- ZnO in P63mc, Ag on Zn's site at the inversion domain boundary of the type IDB* on (10-10), charge -1: HSE06 on r2SCAN geometries (remark: not checked against measurements) segregation energy (on the site nearest the fault plane, negative if bound) -0.128 eV
- ruthenium in P6_3/mmc, Ru vacancy at the unstable stacking fault for 1/3[1-100](0001) slip: RPBE on r2SCAN geometries (remark: not checked against measurements; the reference site may not be converged) segregation energy (on the site nearest the fault plane, negative if bound) -0.560 eV
- silicon carbide in F-43m, substitutional Si on the C site at the (111) extrinsic stacking fault, charge 0: PBEsol on r2SCAN geometries (remark: not checked against measurements) segregation energy (on the site nearest the fault plane, negative if bound) -0.037 eV
- scandium trialuminide in Pm-3m, Ni substituting for Sc at the (111) superlattice intrinsic stacking fault (SISF), with a shift of 1/3[-1-12]: PBEsol on r2SCAN geometries (remark: not checked against measurements; the reference site may not be converged; a lower structure may be missing) segregation energy (on the site nearest the fault plane, negative if bound) -0.428 eV
- Br substituting for one Si atom at a depth of 3.0 Å in Co/Si-terminated CoSi(100): RPBE on rescaled rev-vdW-DF2 geometries (remark: the same calculation in rev-vdW-DF2 missed its lab check on pure metals) segregation energy (from the like site 4.4 Å deep, negative if this site is favored) -0.34 eV
- AlIr in Pm-3m, substitutional Si on the Ir sublattice at an anti-phase boundary on (110), with a shift of 1/2[1-11], after sliding sideways from the ideal structure: RPBE on r2SCAN geometries (remark: not checked against measurements) segregation energy (on the site nearest the fault plane, negative if bound) -1.083 eV
- substitutional B on the Si site 3.1 Å below the Ni-terminated δ-Ni2Si(100) surface, axes b < a < c: r2SCAN+rVV10 on rescaled rev-vdW-DF2 geometries (remark: the same calculation in rev-vdW-DF2 missed its lab check on pure metals) segregation energy (from the like site 3.5 Å deep, negative if this site is favored) 0.10 eV
- Rh in Fm-3m, interstitial N at the intrinsic stacking fault on (111): RPBE on r2SCAN geometries (remark: not checked against measurements) segregation energy (on the lowest site in the fault, negative if bound) 0.104 eV, segregation energy (on the lowest site near the fault, negative if bound) 0.001 eV
- N in place of one Si atom 3.1 Å below the Si-terminated C54-TiSi2(111) surface, axes a < b < c, N relaxes off the site: r2SCAN+rVV10 on rescaled rev-vdW-DF2 geometries (remark: the same calculation in rev-vdW-DF2 missed its lab check on pure metals; the clean surface is partly reconstructed; a host atom moved far off its site; reference state: metastable, as a structure with a displaced host atom lies lower) segregation energy (from the like site 4.4 Å deep, negative if this site is favored) -0.23 eV
- molybdenum in Im-3m, Mo-site As at the energy barrier top for 1/2[1-11] shear on (110): RPBE on r2SCAN geometries (remark: not checked against measurements; the reference site may not be converged) segregation energy (on the site nearest the fault plane, negative if bound) -0.861 eV
- silicon in Fd-3m, Fe in an interstitial site at the intrinsic (111) stacking fault, charge 0: PBEsol on r2SCAN geometries (remark: not checked against measurements) segregation energy (on the lowest site in the fault, negative if bound) -0.219 eV
- GaP in F-43m, Mn on Ga's site at the intrinsic stacking fault on (111), charge -1: PBEsol on rescaled r2SCAN geometries (VASP) (remark: not checked against measurements; uncertain by about 0.005 eV from the potential step across the fault) segregation energy (on the site nearest the fault plane, negative if bound, from the side of the polar fault on which the guest's energy is lower) -0.012 eV
- indium nitride in P6_3mc, Fe_In at the inversion domain boundary with the IDB* structure on the (10-10) plane, charge 0: HSE06 on r2SCAN geometries (remark: not checked against measurements) segregation energy (on the site nearest the fault plane, negative if bound) -0.066 eV, segregation energy (on the lowest site near the fault, negative if bound) -0.078 eV
- GaAs in F-43m, Zn on Ga's site at the extrinsic stacking fault on (111), charge -1: PBEsol on rescaled r2SCAN geometries (VASP) (remark: not checked against measurements; uncertain by about 0.005 eV from the potential step across the fault) segregation energy (on the site nearest the fault plane, negative if bound, from the side of the polar fault on which the guest's energy is lower) 0.017 eV, segregation energy (on the lowest site near the fault, negative if bound, from the side of the polar fault on which the guest's energy is lower) 0.009 eV
- zirconium in P6_3/mmc, Ag_Zr at the (0001) I2 stacking fault: PBEsol on r2SCAN geometries (remark: not checked against measurements) segregation energy (on the site nearest the fault plane, negative if bound) 0.005 eV, segregation energy (on the lowest site near the fault, negative if bound) -0.114 eV
- copper in Fm-3m, Cu-site Sc at the energy barrier top for 1/2[1-10] shear on (110): DFT (r2SCAN) (remark: not checked against measurements; the reference site may not be converged) segregation energy (on the site nearest the fault plane, negative if bound) -0.275 eV
- rhodium aluminide in Pm-3m, substitutional Ta on the Al sublattice at an anti-phase boundary on (110), with a shift of 1/2[1-11], after sliding sideways from the ideal structure: PBEsol on r2SCAN geometries (remark: not checked against measurements) segregation energy (on the site nearest the fault plane, negative if bound) -0.895 eV
- Ir in Fm-3m, Pt on Ir's site at the top of the slip by 1/6[11-2] on (111): DFT (r2SCAN) (remark: not checked against measurements) segregation energy (on the site nearest the fault plane, negative if bound) -0.173 eV, change in the fault energy per 1% of sites (estimated for a dilute random solution) -5.4 mJ/m²
- GaSb in F-43m, Y on Ga's site at the coherent twin boundary on (111), a rotation twin, charge 0: PBEsol on r2SCAN geometries (remark: not checked against measurements) segregation energy (on the site nearest the fault plane, negative if bound) -0.087 eV, segregation energy (on the lowest site near the fault, negative if bound) -0.103 eV
- platinum in Fm-3m, O in an interstitial site at the intrinsic (111) stacking fault: RPBE on r2SCAN geometries (remark: not checked against measurements) segregation energy (on the lowest site in the fault, negative if bound) -0.242 eV
- silver in Fm-3m, Ag-site Zn at the energy barrier top for 1/6[11-2] shear on (111): DFT (r2SCAN) (remark: not checked against measurements) segregation energy (on the site nearest the fault plane, negative if bound) -0.005 eV, change in the fault energy per 1% of sites (estimated for a dilute random solution) -0.3 mJ/m²
- BN in F-43m, Fe on B's site at the intrinsic stacking fault on (111), charge 0: HSE06 on r2SCAN geometries (remark: not checked against measurements; the reference site may not be converged; the guest's magnetic state differs between sites; this method finds another magnetic state) segregation energy (on the site nearest the fault plane, negative if bound) -0.025 eV, segregation energy (on the lowest site near the fault, negative if bound) -0.203 eV
- ZnSe in F-43m, N on Se's site at the coherent twin boundary on (111), a rotation twin, charge -1: PBEsol on r2SCAN geometries (remark: not checked against measurements) segregation energy (on the site nearest the fault plane, negative if bound, from the side of the polar fault on which the guest's energy is lower) 0.025 eV, segregation energy (on the lowest site near the fault, negative if bound, from the side of the polar fault on which the guest's energy is lower) 0.007 eV
- gallium nitride in P6_3mc, Cu_i at the (10-10) IDB*, charge +1: PBEsol on r2SCAN geometries (remark: not checked against measurements) segregation energy (on the lowest site in the fault, negative if bound) -0.952 eV
- Si-terminated IrSi(011) slab with In substituted at one Si site 2.7 Å below the surface, axes b < a < c: rev-vdW-DF2 (remark: this method missed its lab check on pure metals; reference state: a whole plane shifted sideways, so it may depend on the slab's size) segregation energy (from the like site 4.5 Å deep, negative if this site is favored) -0.14 eV
- Re in P63/mmc, interstitial C at the I2 stacking fault on (0001): DFT (r2SCAN) (remark: not checked against measurements) segregation energy (on the lowest site in the fault, negative if bound) 0.034 eV
- aluminum nitride in P6_3mc, Ti_Al at the inversion domain boundary with the IDB* structure on the (10-10) plane, charge +1: DFT (r2SCAN) (remark: not checked against measurements) segregation energy (on the site nearest the fault plane, negative if bound) -0.028 eV, segregation energy (on the lowest site near the fault, negative if bound) -0.063 eV
- B substituting for one Co atom at a depth of 0.2 Å in Al/Co-terminated CoAl(110): RPBE on rescaled rev-vdW-DF2 geometries (remark: the same calculation in rev-vdW-DF2 missed its lab check on pure metals; reference state: run without spin, though it may be magnetic) segregation energy (from the like site 4.1 Å deep, negative if this site is favored) -1.29 eV
- aluminum in Fm-3m, Mg_Al at the (111) intrinsic stacking fault: PBEsol on rescaled r2SCAN geometries (VASP) (remark: not checked against measurements) segregation energy (on the site nearest the fault plane, negative if bound) -0.022 eV
- carbon in Fd-3m, S_C at the (111) intrinsic stacking fault, charge 0: HSE06 on r2SCAN geometries (VASP) (remark: not checked against measurements; a lower structure may be missing) segregation energy (on the site nearest the fault plane, negative if bound) -0.529 eV
- nickel monoaluminide in Pm-3m, substitutional Co on the Ni sublattice at an anti-phase boundary on (112), with a shift of 1/2[11-1]: RPBE on r2SCAN geometries (remark: not checked against measurements; this method finds another magnetic state) segregation energy (on the site nearest the fault plane, negative if bound) 0.214 eV, segregation energy (on the lowest site near the fault, negative if bound) -0.032 eV
- tungsten in Im-3m, W-site Ni at the energy barrier top for 1/2[1-11] shear on (110): PBEsol on r2SCAN geometries (remark: not checked against measurements; the reference site may not be converged) segregation energy (on the site nearest the fault plane, negative if bound) -0.913 eV